Al₇BN₈ [Cm, no. 8], lead dopant on an aluminum site (PbAl), ordered alloy, Wyckoff position 4b, coordinated by 4 N at an average distance of 1.90 Å by DD-RSH-CAM (remark: this method missed its lab check on levels) → ZPL (h⁺ capture at q = 0) 3.79 eV, Franck-Condon shift dFC for capture of a hole by a center of charge 0 0.96 eV, mean phonon energy ħω for hole capture at q = 0 74 meV, lower bound on the HR factor for hole capture at charge 0 13.0, classical activation barrier to radiationless hole capture at a centre of charge 0 2.09 eV, free-to-bound emission peak (radiative hole capture, initial q = 0) 2.83 eV
unsupported 8-cation-layer Hf₀.₅Zr₀.₅O₂ (011) slab cleaved from the antipolar Pbca phase, Miller indices referred to a 10.0 × 5.2 × 5.1 Å cell, alternating Hf and Zr planes, 3 H₂O adsorbed per 73 Å² cell on each surface by r2SCAN+rVV10 (remark: the same calculation in HSE06 missed its lab check; sensitive to the arrangement of H; the k-mesh can miss a band edge) → bulk-referenced IP of the surface with the higher vacuum energy 6.86 eV, bulk-referenced IP of the surface with the lower vacuum energy 6.74 eV
a-Ga-Zn-O (cation ratio Ga:Zn = 2:1), O atom (bonded to 2 Ga and 1 Zn at 1.79 to 2.01 Å), quenched sample no. 7, free of defects by LAK on r2SCAN geometries (remark: such values missed their lab check; a learned potential made the glass) → NQCC C_Q for ¹⁷O -4.17 MHz
Al vacancy near the SiO₂/polar-Al₀.₂₅Ga₀.₇₅N interfaces, 0.6 Å into the Al0.25Ga0.75N from interface 1, the metal face, (0001), of Al0.25Ga0.75N against SiO2, at a site bonded to 3 N + 1 O by HSE (remark: one site in one model; the defect moves or rebonds away from this site; includes a wider rearrangement of the stack; not converged with the cell's size; this method missed its lab check) → thermodynamic charge-state transition energy (+3/+2) from the valence band top of Al₀.₂₅Ga₀.₇₅N 1.16 eV, trap depth below the Al₀.₂₅Ga₀.₇₅N conduction band edge, +3/+2 transition 2.56 eV, (+3/+2) charge transition level above the a-SiO₂ VBM 2.14 eV, thermodynamic transition level (+3/+2), energy below the conduction band minimum of amorphous SiO₂ 5.34 eV